HSE predicts that rhombohedral LiS2Y (space group R-3m) has a calculated lowest direct bandgap of 3.98 eV. r²SCAN predicts that monoclinic F4SnZn (space group C2/c) has a theoretical density of 5.12 g/cc, a signed distance to the hull of all other phases (positive above) of 61 meV atom⁻¹ and a cohesive energy of 3.81 eV atom⁻¹. r²SCAN+rVV10 gives monoclinic F6SnTh (space group P2_1/m) a theoretical density of 6.90 g/cc, a signed distance to the hull of all other phases (positive above) of -4 meV atom⁻¹ and a cohesive energy of 5.59 eV atom⁻¹. GGA-PBE predicts that a (10-12)-oriented surface of hexagonal Au2Ba (space group P6/mmm) has a surface energy per unit area of 0.53 J/m^2. r²SCAN gives tetragonal GaPt2SbZr2 (space group I-42d) a net magnetization of 0.00 μB/atom. PBE-D4 gives Cu on framework B in siliceous OFF zeolite with 3 Ge a N2 binding energy of 78.2 kJ/mol, a CO2 binding energy of 44.8 kJ/mol, a theoretical density of 1.89 g/cc and a PLD of 5.8 Å. vdW-DF-cx predicts that PbFCl-type BaClH has a theoretical density of 4.29 g/cc and a signed distance to the hull of all other phases (positive above) of -41 meV atom⁻¹. Experiment gives it a density of 4.08 g/cm³ (PbClF type, 298 K). r²SCAN (on a learned potential's structures, which DFT didn't relax again where its forces were small, with any size correction from that potential's own relaxations) predicts that rhombohedral GeO6Pr2Zn (space group R-3) (ion: O, by: vacancy, directions: 3) has a 3D percolation barrier for vacancy-mediated O migration of 0.67 eV. r²SCAN+rVV10 predicts that PdSnF8 (space group C2/m) has a ΔH_f of -1.97 eV atom⁻¹. r²SCAN gives a 4H-SiC crystal grown at 1200 °C (anion share 1) with Al incorporated at 10^17.5 cm⁻³ (remark: an upper limit) a log10 of the compensating charge concentration in cm⁻³ of 12. r²SCAN gives tetragonal B4LaRh4 (space group P4_2/n) a net magnetization of 0.00 μB/atom. HSE predicts that trigonal LiTe2Y (space group P3m1) has a calculated band-gap energy of 2.05 eV. r²SCAN gives tetragonal Br3Na7O2 (space group I4/mmm) a STH binding energy of 0.66 eV and a position of the hole polaron level relative to the valence band edge of 1.59 eV. RPBE gives the (001) surface of ErRuSi (space group P4/nmm) (remark: on (001), nearest to Si) a DFT-RPBE N2 dissociation barrier relative to the adsorbed molecule of 0.77 eV, a N2 dissociation TS energy (RPBE) of 0.44 eV and a final-state energy E_FS for N2 dissociation (adjacent fragments, RPBE) of -1.83 eV. PET-MAD predicts that a (10-10)-oriented surface of hexagonal CuNi4Y (space group P6/mmm) has a ΔE_ads of undissociated N2 (relaxed and computed with an ML potential) of -1.68 eV. r²SCAN gives tetragonal Co2Ga7Pr (space group I4/mmm) a ΔH_f of -0.27 eV atom⁻¹. r²SCAN predicts that hexagonal Bi2O9Te3 (space group P6_3/m) has a ΔH_f of -1.10 eV atom⁻¹. rev-vdW-DF2 gives rhombohedral BI2Zr2 (space group R-3m) a net magnetization of 0.00 μB/atom. r²SCAN gives spinel Ga2O4Zn a net magnetization of 0.00 μB/atom. r²SCAN predicts that trigonal Al6Tb2Th (space group P-3m1) has a ΔH_f of -0.55 eV atom⁻¹. r²SCAN gives GaAs containing 10^18.5 Zn atoms/cm³, grown at 900 °C and anion richness 0.7 (0 = anion-poor, 1 = anion-rich) a common logarithm of the number of holes per cubic centimeter of 18.50 and a chemical-potential supersaturation of -1.16 eV. DD-r²SCANH with spin-orbit coupling gives tetragonal Al2Cl2O5Sr3 (space group I4/mmm) a calculated band-gap energy of 6.99 eV. HSE predicts that UO2(SO4) (space group P-1) has a calculated lowest direct bandgap of 4.45 eV. r²SCAN+rVV10 predicts that CsInTi2O6 (space group P-1) has a ΔH_f of -2.82 eV atom⁻¹. HSE06, with the vacuum from r²SCAN+rVV10 gives a (10-10)-oriented surface of 2H-AgCoO2 (space group P6_3/mmc) an ionization energy (HSE06) of 6.45 eV and an electron affinity (EA) from the HSE06 hybrid functional of 3.69 eV. GGA-PBE predicts that tetragonal ordered CsNi2As1.5P0.5 (space group P4mm) has an average volume per atom of 22.9 Å^3/atom. GGA-PBE gives the (010) surface of SrAu2 (space group Imma) a surface energy per unit area of 0.72 J/m^2. r²SCAN predicts that SrMnF6 (space group R-3m) has a calculated lowest direct bandgap of 3.57 eV. r²SCAN gives a (001)-oriented surface of tetragonal BaGeMg (space group P4/nmm) a WF of 1.60 eV. the study of a defect (r²SCAN+rVV10, against HSE06's band edges) gives a P_S center in orthorhombic GaLiS2 (space group Pna2_1) a mid-gap defect formation energy in the most favourable chemical-potential limit of 1.35 eV. r²SCAN predicts that the (001) surface of CsSrRh4Ge4 (space group P4/mmm) has a WF of 0.74 eV. r²SCAN+rVV10 predicts that InCl3 (space group R-3c) has a net magnetization of 0.00 μB/atom.